DFT results

DD-PBE0 on HSE06 geometries run on monoclinic O2Zr, F_{O} center, charge 0, spin 1/2, on the O site with 3 Zr at a mean 2.09 Å, about C1 symmetry, nucleus: Zr with 7 O at 2.06 to 2.25 Å, 3.41 Å from the atom with the most spin (remark: not checked against measurements) finished: CQ(⁹¹Zr) = -26.1 MHz